* a bilayer of BiTeCl (Cl-Bi-Te from the bottom) on BiTeCl (Te-Bi-Cl from the bottom) sliding from AbC AbC to AbC BcA stacking, sites lettered from the bottom, anions in capitals: rev-vdW-DF2 (remark: not checked against measurements; sensitive to the choice of valence shells) interlayer binding energy (in AbC BcA stacking) 12.29 meV/Å², sliding barrier (out of AbC BcA stacking) 26.87 meV per unit cell, sliding barrier per area (out of AbC BcA stacking) 1.718 meV/Å², sliding barrier (out of AbC AbC stacking) 21.26 meV per unit cell, peak interlayer shear stress (out of AbC BcA stacking) 349 MPa
* monolayer of GaSe atop a polar In2Te3 monolayer isostructural with α-In2Se3, 2×2 GaSe on the octahedral side of a √3×√3 polar layer strained to match, 30° twist, P away from GaSe: r²SCAN+rVV10 (remark: not checked against measurements) interlayer binding energy 12.08 meV/Å², interlayer spacing between the facing atomic planes 3.630 Å, electrostatic potential step (vacuum above minus below) -0.924 V, electron transfer from the polar layer to GaSe -1.50 ×10¹² cm⁻²